First-principles data

| crystal | theory | remark | bond dissociation energy D_0 [eV] |
|---|---|---|---|
| gas-phase dissociation Bi(NMe2)3 → Bi(NMe2)2 + NMe2 | PBE0-D3(BJ)//ωB97X-D3(BJ) | not checked against measurements | 1.84 |
| the gas-phase dissociation PO(OH)2 → P(OH)2 + O | ωB97M-V//ωB97X-D3(BJ) | not checked against measurements | 5.33 |
| the gas-phase dissociation RuHF → RuF + H | PBE0-D3(BJ)//ωB97X-D3(BJ) | not checked against measurements; a ground state's spin is unsure | 2.67 |
| gas-phase dissociation Al(NMe2)2 → Al(NMe2) + NMe2 | PBE0-D3(BJ)//ωB97X-D3(BJ) | not checked against measurements | 1.97 |
| gas-phase dissociation AlH(vinyl) → Al(vinyl) + H | ωB97M-V//ωB97X-D3(BJ) | not checked against measurements | 1.82 |
| gas-phase dissociation V(NEtMe)3 → V(NEtMe)2 + NEtMe | ωB97M-V//ωB97X-D3(BJ) | not checked against measurements | 2.99 |
| the gas-phase dissociation WF2Cl4 → WF2Cl3 + Cl | PBE0-D3(BJ)//ωB97X-D3(BJ) | not checked against measurements | 2.45 |
| the gas-phase dissociation Ni(NH3) → Ni + NH3 | ωB97M-V//ωB97X-D3(BJ) | not checked against measurements; a ground state's spin is unsure; spin-contaminated | 0.71 |